Calculated properties

Ti9WGe6 (Amm2, no. 38), v_{Ge}^× (site 4 of 4), 32-site supercell
functional: DFT-PBE
average nearest-neighbor outward relaxation at the defect site: -0.113 angstrom
largest displacement of a host atom: 0.270 angstrom

HfTiZr2O8 (I-42m), neutral Ti-on-Zr antisite, 24-atom cell
functional: DFT-r2SCAN
average nearest-neighbor outward relaxation at the defect site: -0.175 angstrom
largest displacement of a host atom: 0.229 angstrom

GeSi2N4 (R3m, no. 160), v_{N}^× (site 3 of 4), 28-site supercell
functional: DFT-PBEsol
average nearest-neighbor outward relaxation at the defect site: -0.009 angstrom
largest displacement of a host atom: 0.194 angstrom

RuO2 (P4_2/mnm, no. 136), v_{Ru}^×, 24-site supercell
functional: DFT-PBE
average nearest-neighbor outward relaxation at the defect site: 0.195 angstrom
largest displacement of a host atom: 0.235 angstrom